DFT results

fluorite-type PtAl₂ was studied in PBEsol + SOC, where its phonon energy ħω below which 50% of the resistivity ρ(77 K) arises equals 9.9 meV. tantalum germanide (Ta₂Ge) (I4/mcm, #140) was studied in PBEsol + SOC, where its phonon energy ħω below which 50% of the resistivity ρ(77 K) arises equals 11 meV. SrPd2P2 (I4/mmm) was studied in r2SCAN, where its phonon energy ħω below which 50% of the resistivity ρ(77 K) arises equals 9.1 meV. Sc2O (I41/amd) was studied in r2SCAN, where its phonon energy ħω below which 50% of the resistivity ρ(77 K) arises equals 21 meV. Within PBEsol + SOC, Hf2C (Fd-3m) is found to have a phonon energy ħω below which 50% of the resistivity ρ(77 K) arises of 16 meV. Within r2SCAN, Mg2PtAg (Fm-3m) is found to have a phonon energy ħω below which 50% of the resistivity ρ(77 K) arises of 8.7 meV. Within r2SCAN, intermetallic HfSn₂ (P6₂22, #180) is found to have a phonon energy ħω below which 50% of the resistivity ρ(77 K) arises of 11 meV. Within r2SCAN, intermetallic PrPtSn (Pnma, #62) is found to have a phonon energy ħω below which 50% of the resistivity ρ(77 K) arises of 8.8 meV. Within PBEsol + SOC, intermetallic TiPt₅Ga (P4/mmm, #123) is found to have a phonon energy ħω below which 50% of the resistivity ρ(77 K) arises of 12 meV. Within PBEsol + SOC, ordered Mg₂IrGe₀.₅Si₀.₅ (P6̄m2, #187) is found to have a phonon energy ħω below which 50% of the resistivity ρ(77 K) arises of 12 meV. Nb₂GaC MAX phase was studied in r2SCAN, where its phonon energy ħω below which 50% of the resistivity ρ(77 K) arises equals 15 meV. Within r2SCAN, intermetallic Sc₂NiAg (P4/mmm, #123) is found to have a phonon energy ħω below which 50% of the resistivity ρ(77 K) arises of 8.4 meV.